Within HSE06, a neutral Mg-on-La antisite in MgLa2Zn in Fm-3m (32-atom cell, from the pure elements) (remark: doubtful: it includes the strain energy of another functional's geometry) is found to have a formation enthalpy of 0.63 eV.

Within PET-MAD-S 1.6 (machine-learned potential), neutral V_C (site 1 of 3) in monoclinic Ge8Si5C3 in Cm, No. 8 (48-atom simulation cell, with respect to the elemental phases) is found to have a formation enthalpy of -0.18 eV.

Neutral V_Ni (11-fold site) in monoclinic Ni5As2 in C2/c, No. 15 (28-atom simulation cell, Ni-rich chemical potentials) was studied in PBEsol, where its formation enthalpy equals 0.14 eV.

Neutral V_Al (14-fold site) in tetragonal RhPt4Al5 in P4/m, No. 83 (30-atom simulation cell, with respect to the elemental phases) was studied in PBEsol, where its formation enthalpy equals 1.80 eV.